{"compound": "MgNiO₂", "space_group": "#123", "system": "neutral O vacancy", "method": "r2SCAN+U", "change of the net moment by a vacancy [μB]": 0.00}
{"compound": "TmYBi₂", "space_group": "#166", "method": "DFT-r2SCAN", "density [g/cm³]": 9.08, "energy above competing phases [meV/atom]": 1, "states at Fermi level [per eV per atom]": 0.11}
{"compound": "(101̄4) Zr₂VRe₃ surface", "space_group": "#166", "method": "DFT-r2SCAN", "surface energy [J/m2]": 3.00}
{"compound": "BGSe", "space_group": "#7", "method": "an optimally tuned hybrid (PBE-based)", "tuned share of exact exchange at short range [%]": 33.9, "spread of the Wannier function that it's tuned on [Å²]": 2.51}
{"compound": "Al₁₉VTe₁₀S₂₀", "space_group": "#1", "method": "r2SCAN+rVV10", "remark": "the magnetic order is undecided", "largest atomic moment [μB]": 1.72, "magnetisation [T]": 0.02, "lead of parallel spins over the best other order [meV per magnetic atom]": 0.0}
{"compound": "(111) Na₂LiSb surface", "space_group": "#216", "method": "r2SCAN+rVV10", "surface energy [J/m2]": 0.45}
{"compound": "Sr4CoNi3B4N4", "space_group": "P-42m", "method": "DFT-r2SCAN", "energy of formation [eV/atom]": -0.80}
{"compound": "Ti₃VO₆", "space_group": "#148", "method": "DFT-r2SCAN", "energy of formation [eV/atom]": -3.08}
{"compound": "BeSi4O9", "space_group": "P42", "method": "DFT-HSE06", "calculated band gap [eV]": 7.17}
{"compound": "Na₆Bi₂O", "space_group": "#15", "method": "r2SCAN+rVV10", "density [g/cm³]": 4.29, "energy above competing phases [meV/atom]": 38, "cohesive energy [eV/atom]": 2.38}
{"compound": "MgIrAl2", "space_group": "Fm-3m", "method": "r2SCAN+rVV10", "energy of formation [eV/atom]": -0.54}
{"compound": "MgCdPN₃", "space_group": "#33", "method": "DFT-r2SCAN", "density [g/cm³]": 4.93, "energy above competing phases [meV/atom]": 36, "cohesive energy [eV/atom]": 4.09}
{"compound": "(001) trivanadium tetrasulfide surface", "space_group": "#12", "method": "the study of adsorption in HSE06 (starting from r2SCAN's structures)", "adsorption energy of N by HSE06 [eV]": -0.74}
{"compound": "RbNa₉Pt₁₄Cu₅Au", "space_group": "#12", "method": "DFT-r2SCAN", "shear modulus [GPa]": 50, "Young's modulus [GPa]": 129}
{"compound": "CaGe₃₈TcTe₈Se₃₂", "space_group": "#1", "method": "DFT-r2SCAN", "volume [Å³/atom]": 25.6}
{"compound": "VNi3", "space_group": "P63/mmc", "method": "DFT-r2SCAN", "bulk modulus [GPa]": 233}